We ran TASK on r2SCAN geometries on Ga-site-doped GaSb (F-43m) with 5.5×10²⁰ Sc atoms per cm³ (3.12% of that sublattice) (non-SOC calculation, ordered array of charge-neutral dopants, undoped r2SCAN+rVV10 cell parameters) (remark: not checked against measurements) and found that its VBM shift upon doping, with host-core alignment is -0.078 eV, its remaining spectral weight at the top of the valence band is 95 %, its Sc-projected weight of the valence-band edge is 3.9 %, its ΔE$_{C}$ on doping (host-core aligned) is 0.062 eV, its CBM spectral weight is 90 % and its Sc-projected weight of the conduction-band edge is 0.0 %.

When Ti(CH$_{3}$)Cl$_{3}$ on the mixed silicon/titanium-terminated Ti$_{5}$Si$_{3}$ (0001) surface is calculated with rev-vdW-DF2 (remark: this method missed its lab check; the program warned about an electronic state; some starts fell apart, so it may be short-lived), the binding energy to the surface (negative if bound) is -2.87 eV and the formation energy relative to Ti(s), CH$_{4}$(g), HCl(g) and H$_{2}$(g) is -5.80 eV.

When interstitially incorporated Rh in amorphous Ge$_{2}$As$_{3}$Se$_{5}$ (lowest-energy site per supercell, averaged over supercells) is calculated with r2SCAN+rVV10 on r2SCAN geometries (remark: not checked against measurements; a learned potential made the glass; the guest binds to a flaw of the glass in some cells; inside a band), the trap level E$_{t}$ − E$_{v}$ (3+/+) is -0.14 eV.

We ran LAK on r2SCAN geometries on an O atom (bonded to 3 Ga and 1 Zn; 3.75 Å from the defect) at an O vacancy (charge 0; the missing O was bonded to 3 Ga; nearest metals Ga at 1.5 Å, Ga at 1.5 Å, Ga at 2.4 Å, Ga at 2.9 Å and Ga at 3.3 Å) in amorphous Ga-Zn oxide (Ga:Zn = 5:1) (remark: such values missed their lab check; a learned potential made the glass) and found that its ¹⁷O C_Q is 2.80 MHz.